Simulation summary

In5AlN6 in R3 | TPSS (remark: doubtful: the gap is so narrow that the bands may be crossed or inverted) | calculated minimum direct band gap 0.146 eV
trigonal Hg₂Ag₄Cl₅Br in P3m1, on the lattice of Au2Ag4Cl5Br | GGA-PBE (remark: doubtful: the gap is so narrow that the bands may be inverted) | directional harmonic mean hole mass ⟨1/mh*⟩⁻¹ 1.363 mₑ
trigonal IrTe₂ in P3̄m1 | rVV10 | mass per unit volume 9.547 g cm⁻³ | average nearest-neighbor distance 2.709 Å | lattice parameter a 4.017 Å | c-axis length 5.568 Å | average nearest-neighbor distance at the 6-coordinate Ir site 2.709 Å; vs expt.: density 10.3 g/cm³ (X-ray density), a = 3.93 Å (CdI2 type)
In2Al2S5O in C2, -2% uniaxial strain along [100] | r2SCAN meta-GGA | directional harmonic mean hole mass ⟨1/mh*⟩⁻¹ 0.678 mₑ | strain energy per atom 2.462 meV per atom | σ_uniaxial (tensile > 0) -2.233 GPa
tetragonal TiNbRu₄Al₂ in P4/mmm, +2% biaxial strain in the (001) plane, other dimensions held | r2SCAN meta-GGA | average nearest-neighbor distance 2.676 Å | minimum first-shell distance around Al 2.673 Å | longest center-to-vertex distance in the Al coordination polyhedron 2.685 Å
cubic HfNb₃N₄ in Pm3̄m | SevenNet-l3i5 (machine-learned potential) | average volume per atom 11.2 A^3/atom
WMoO5 in I4mm | CHGNet 0.3.0 (machine-learned potential) | average volume per atom 18.5 A^3/atom
trigonal NbSnS₂Se₂ in P3m1 | rev-vdW-DF2 | density of electronic states g(E) within roughly 0.2 eV on either side of the Fermi level 0.403 states/eV per atom